crystal & symmetry & functional & static dielectric constant & measured \\
\hline
ferroelectric lithium tantalate & R3c & PBEsol & 41 & static permittivity = 47 (298 K) \\